r2SCAN+rVV10 shifted to the HSE06 gap gives Os2NBr8 (No. 12) a refractive index along the b axis at 589 nm of 0.92, a refractive index at 589 nm at 3° to the c axis of 1.99 and a refractive index at 589 nm for light polarized almost perpendicular to the bc plane of 3.14. r²SCAN predicts that Mo3TiK2O12 (No. 166) has an atomic volume of 14.8 Å^3/atom. r²SCAN predicts that HfPd6Au2 (C2/m) has a ratio of absorption cross-section to particle volume for a small sphere suspended in water at wavelengths of 400 to 700 nm of 16 μm²/μm³ and a ratio of absorption cross-section to particle volume for a small sphere suspended in water at wavelengths of 700 to 1350 nm of 4.3 μm²/μm³. r²SCAN gives V-phase Ni4Ti4Si7 a Ti 3d orbital occupancy per atom of 3.1, a band center ε_3d − EF of occupied Ti states of -2.04 eV, a Ni 3d orbital occupancy per atom of 8.9, a band center ε_3d − EF of occupied Ni states of -3.04 eV, a Si 3p orbital occupancy per atom of 3.0 and a band center ε_3p − EF of occupied Si states of -4.37 eV. r²SCAN predicts that CoZr4P (No. 124) has a ratio of absorption cross-section to particle volume for a small sphere suspended in water at wavelengths of 400 to 700 nm of 14 μm²/μm³ and a ratio of absorption cross-section to particle volume for a small sphere suspended in water at wavelengths of 700 to 1350 nm of 4.7 μm²/μm³. r2SCAN+rVV10 gives NaCaBiBr6 (P-31c) a calculated minimum direct energy gap of 4.07 eV and a calculated E_gap with SO coupling of 2.89 eV. r²SCAN gives GaSrS3 (No. 2) a shortest S–S distance of 2.13 Å, a Ga–S nearest-neighbor distance of 2.22 Å and a Sr–S nearest-neighbor distance of 3.02 Å. r²SCAN gives AlNb4C2As (No. 187) an atomic volume of 14.5 Å^3/atom. r²SCAN predicts that AuSbS (P213) has a size of the S NMR quadrupolar coupling CQ of 9.42 MHz and a max. NQR freq. (S) of 4.71 MHz. r²SCAN predicts that Ir4Mg8Ca (No. 139) has a ħω_p of 3.62 eV, an RMS Fermi velocity of 4.66 ×10⁵ m/s, a resistivity–mean free path product (ρλ) of 19.6 ×10⁻¹⁶ Ω m², a lowest free-carrier plasma energy of 3.21 eV, a plasma frequency along the direction where it is highest of 3.80 eV and a resistivity–mean free path product along the best axis of 18.3 ×10⁻¹⁶ Ω m². r²SCAN gives BaLiBO3 (No. 14) a B/G ratio of 2.05, a compressional wave velocity of 5.18 km s⁻¹, a transverse sound velocity of 2.82 km s⁻¹, a mean sound velocity vm of 3.14 km s⁻¹, a Debye characteristic temperature of 402 K and a minimum lattice contribution to the thermal conductivity of 1.1 W m-1 K-1. r2SCAN+U predicts that Mn2Rb3F7 (No. 139) has an average Bader volume of Rb of 24.6 Å3, an average Bader volume of Mn of 9.7 Å3 and an average Bader volume of F of 15.2 Å3.